At the r2SCAN+rVV10 level, 4H-PbI2 [P63mc] (at 300 K) shows a lattice thermal conductivity (a) of 0.87 W/(m K), a lattice thermal conductivity (b) of 0.87 W/(m K) and a lattice thermal conductivity (c) of 0.38 W/(m K).
At the r2SCAN meta-GGA level, RhGaF6 [R-3] (at T = 600 K) shows a lattice thermal conductivity (a) of 6.9 W/(m K), a lattice thermal conductivity (b) of 6.9 W/(m K) and a lattice thermal conductivity (c) of 9.9 W/(m K).
At the r2SCAN+rVV10 level, ordered Mg0.75Cd0.25Te [P-43m] (at T = 300 K) shows a lattice thermal conductivity of 6.6 W/(m K), an isotopically pure lattice thermal conductivity of 6.7 W/(m K), a lattice thermal conductivity in 100 nm grains of 3.0 W/(m K), a lattice thermal diffusivity of 5.6 mm²/s, an isochoric heat capacity of 1.17 MJ/(m³ K) and a heat capacity weighted anharmonic linewidth percent of frequency of 1.1.
At the r2SCAN+U level, NiCrO4 [Cmcm] (at 600 K) shows a lattice thermal conductivity (a) of 7.1 W/(m K), a lattice thermal conductivity (b) of 5.2 W/(m K) and a lattice thermal conductivity (c) of 5.4 W/(m K).
At the r2SCAN meta-GGA level, PtMo [Pmma] (at T = 600 K) (remark: metallic, and in good metals electrons carry most of the heat; by r2SCAN, their part is 41 W/(m K) at 300 K; the lattice part leaves out scattering by electrons, so may be too high) shows a lattice thermal conductivity of 7.5 W/(m K), an isotopically pure lattice thermal conductivity of 7.9 W/(m K), a lattice thermal conductivity in 100 nm grains of 6.2 W/(m K), a lattice thermal diffusivity of 2.8 mm²/s, an isochoric heat capacity of 2.70 MJ/(m³ K) and a heat capacity weighted anharmonic linewidth percent of frequency of 1.1.
According to r2SCAN+rVV10, ZnSr2As2 [Ibam] (at T = 300 K) has a lattice thermal conductivity of 2.2 W/(m K), an isotopically pure lattice thermal conductivity of 2.2 W/(m K), a lattice thermal conductivity in 100 nm grains of 1.6 W/(m K), a lattice thermal diffusivity of 1.5 mm²/s, an isochoric heat capacity of 1.51 MJ/(m³ K) and a heat capacity weighted anharmonic linewidth percent of frequency of 1.9.
According to r2SCAN+rVV10, matlockite-type BaBrF [P4/nmm] (at 600 K) has a lattice thermal conductivity of 1.4 W/(m K), an isotopically pure lattice thermal conductivity of 1.4 W/(m K), a lattice thermal conductivity in 100 nm grains of 1.2 W/(m K), a lattice thermal diffusivity of 0.86 mm²/s, an isochoric heat capacity of 1.64 MJ/(m³ K) and a heat capacity weighted anharmonic linewidth percent of frequency of 5.0.
At the r2SCAN meta-GGA level, AuYO3 [P2_1/m] (at T = 300 K) shows a lattice thermal conductivity (a) of 10 W/(m K), a lattice thermal conductivity (b) of 19 W/(m K) and a lattice thermal conductivity (c) of 15 W/(m K).